r2SCAN+rVV10 gives a Ge atom (in GeH3; bonded to 3 H, and to O of the surface) of reacted GeH4 (split into GeH3 (on O) and H (on Zn)) on bare wurtzite ZnO(101̄0) surface (coverage 0.75 per nm²) (remark: other products may be lower) a minimum bond distance r_min(Ge–H) of 1.51 angstrom, a largest bond length d(Ge–H) of 1.59 angstrom, an interatomic distance of the Ge-O bond (adsorbate to substrate) of 1.80 angstrom and a perpendicular height above the outermost heavy atom of the adsorbate-free substrate of 1.7 angstrom.